Crystal, Space group, Case, Method, Remark, Result
Co, "P63/mmc, hexagonal", "Cu replacing Co at the 1/3⟨11-20⟩(0001) edge dislocation, Burgers vector 1/3⟨11-20⟩, line along ⟨1-100⟩, glide plane (0001), one defect per 8.7 Å of line", RPBE, -, distance from Cu to its nearest atom (at the core) 2.46 Å; Löwdin charge of Cu (at the core) 0.38 e; Hirshfeld moment of Cu (at the core) 0.08 μB; distance of its best site from the core's centre 3.1 Å; excess Voronoi volume of its best site in the clean core 6.3 %
a (110) superlattice of perovskite SrTiO3 and LaAlO3, -, "1 and 1 cation planes in turn, stress-free, space group Pmma", DFT (LDA), not checked against measurements; its symmetry isn't settled, theoretical band gap 2.7 eV